One N2 molecule in SiO2 in non-crystalline form (at one cell's bottleneck, in a ring of 8 Si and 8 O atoms, centred 2.04 Å from the nearest atom of the undisturbed glass, closest contact N to O 2.59 Å) was studied in transition-state theory on r2SCAN+rVV10 (remark: not checked against measurements; a learned potential made the glass; uncertain by an order of magnitude or more), where its log10 of the permeability in mol/(m s Pa) (that cell's, dilute gas, 25 °C) equals -31.7, its log10 of the permeability in mol/(m s Pa) (that cell's, dilute gas, 200 °C) equals -25.6, its log10 of the permeability in mol/(m s Pa) (that cell's, dilute gas, 400 °C) equals -22.4 and its log10 of the permeability in mol/(m s Pa) (that cell's, dilute gas, 900 °C) equals -19.1.